Simulation summary

compound, space group, system, functional, result, experiment
Te3Se3, No. 146, -, DD-r2SCANH with spin-orbit coupling, calculated electronic band gap 1.02 eV, "Se0.5Te0.5 (alloy, P3121): optical gap = 0.75 eV (approximate, nominal composition, optical absorption)"
AlSbO4 (aluminium antimonate), No. 109, temperature: 300, DFT-r2SCAN, lattice thermal conductivity κ_L in the c direction at room temperature from the phonon BTE with the r2SCAN functional 31.19 W/(m·K), -
Be2BO2(BO3), Ima2, -, DFT-r2SCAN, ρ_calc 2.62 g cm⁻³; energy relative to competing phases 10 meV/atom; cohesive energy (E_coh) 6.55 eV per atom, -
Ga4Sb3As, P-43m, (110) surface, r2SCAN+rVV10, surface formation energy 0.69 J/m², -
InSiSb, Imm2, temperature: 300, "Boltzmann equation in PET-MAD, on a structure that the potential relaxed and DFT didn't", "coherence fraction κ_C/κ_L at room temperature (MLIP, BTE) 0.34 %; proportion of heat-carrying phonon scattering due to 4-phonon interactions at room temperature (Peierls-Boltzmann equation, machine-learning force field) 17.5 %; mean free path above which phonons carry half of the heat at room temperature (Boltzmann transport, machine-learned potential) 150.0 nm; aa component of the lattice thermal conductivity tensor at room temperature (phonon Boltzmann equation, ML interatomic potential) 16.07 W/(m·K); lattice thermal conductivity κ_b at room temperature from BTE calculations with an ML potential 10.24 W/(m·K); c-axis lattice thermal conductivity at room temperature from the Boltzmann transport equation with a machine-learned potential 12.09 W/(m·K)", -
Ca3Sc4O8, No. 166, -, "r2SCAN, for the best-conducting or the mean polarisation", first plasmon energy E_p (best-conducting or mean polarisation) 2.04 eV, -
Cu2NiGeO4, No. 10, -, r2SCAN+U, ρ_calc 6.18 g cm⁻³; energy relative to competing phases -7 meV/atom, -
ZnAl2SnSb4, I-42m, "temperature: 600, bands: hse06, carriers: holes, doping: 19", strained cells' stresses (r2SCAN), longitudinal elastic modulus (AMSET input) 91 GPa, -
Cu3TaTe4 (copper tantalum telluride), No. 215, "temperature: 900, bands: hse06, doping: 19", "Boltzmann transport at a constant relaxation time (r2SCAN's bands fitted to HSE06's, with spin-orbit coupling)", "S (p = 10¹⁹ cm⁻³, T = 900 K, constant τ) 428 μV/K; m*_cond (10¹⁹ holes/cm³, 900 K) 0.63 m_e; complexity factor at 900 K under 10¹⁹ cm⁻³ hole doping 1.8; power factor S²σ at optimal hole doping at 900 K for a relaxation time of 10 fs 32.3 μW/(cm K²); best-axis power factor S²σ at optimal hole doping at 900 K for a relaxation time of 10 fs 32.3 μW/(cm K²); p-type PF_best/PF_worst at 900 K and the optimal doping for the best axis 1.0", -
CuZn2AlTe4, No. 121, -, r2SCAN+rVV10, total magnetic moment per atom 0.00 μ_B/atom, -
Zn5BeSe4Br4, No. 111, -, DFT-HSE06, calculated electronic band gap 3.48 eV, -
CsLiMg3Bi2Se, No. 39, -, r2SCAN+rVV10, ρ_calc 4.81 g cm⁻³; energy relative to competing phases 37 meV/atom; cohesive energy (E_coh) 2.74 eV per atom, -
Si3N4 (trisilicon tetranitride), No. 174, -, DFT-r2SCAN, incompressibility 245 GPa, Si3N4 (phase not stated): bulk modulus = 235 GPa (ceramic)
LiRu7N(010) surface, No. 44, -, DFT-r2SCAN, work function 1.38 eV, -
NiO2, C2/m, -, "r2SCAN+U+rVV10, without spin-orbit coupling, at 300 K", "m*_DOS,e 3.08 m_e; valence-band DOS effective mass 8.28 m_e", -
Y2RuB6(311) surface, No. 55, -, DFT-r2SCAN, work function 3.74 eV, -
CoSbTe(100) surface, No. 29, no spin, DFT-r2SCAN, surface formation energy 0.79 J/m², -
LiBiCl4, I41/a, -, "an optimally tuned hybrid (PBE-based, with a spin-orbit correction)", calculated lowest direct band gap minus fundamental band gap from the optimally tuned hybrid 0.00 eV, -
MgPd2Tl, No. 225, -, DFT-r2SCAN, G-modulus 23 GPa; tensile modulus 65 GPa, -
Nb2V2C3, C2/m, (201) surface, DFT-r2SCAN, surface formation energy 2.31 J/m², -
VF2 (vanadium difluoride), No. 164, "scheme: MBD-FI, parts: layers", "HSE06+MBD-FI (on r2SCAN+U+rVV10's structures, with its gain from restacking)", HSE06+MBD-FI exfoliation energy 17.4 meV/Å^2, -
Th4C3, No. 221, -, DFT-PBEsol, E_f -0.21 eV per atom, "ThC0.75 (alloy, Fm-3m): formation enthalpy = -16.6 kcal/mol (298 K, oxygen bomb calorimetry)"
MgNb2Si2(310) surface, No. 127, -, DFT-r2SCAN, work function 3.99 eV, -
RuAl4, No. 65, -, DFT-r2SCAN, total magnetic moment per atom 0.00 μ_B/atom, -